First-principles data

Task: estimate the HSE06 ΔSCF on r²SCAN+rVV10 geometries result for an O atom (in C11H20O2; bonded to C, and to Si of the surface; accepting an H bond from O) of reacted 2,2,6,6-tetramethyl-3,5-heptanedione (enol) (turned into C12H23O2 (with CH3 from the slab, on Si)) on a-SiO2 terminated by OSi(CH3)3 (2.1 nm⁻²) and OH (2.1 nm⁻²) (coverage 0.69 per nm²) (remark: not checked against measurements; one small patch, and a learned potential made the glass; the surface is metastable, as it has a lower form; other products may be lower).
Answer: core-level O 1s binding-energy shift (relative to O bonded to C in gaseous Hthd) -0.44 eV